DFT results

* InAs, O at an interstitial site (O_i): DFT-HSE06 shortest O–As separation, defect charge 0 1.76 Å
* GeAsSe (Pnna), O at an interstitial site (O_i): DFT-HSE06 shortest O–As separation, defect charge 0 1.80 Å, shortest O–Ge separation, defect charge -2 1.82 Å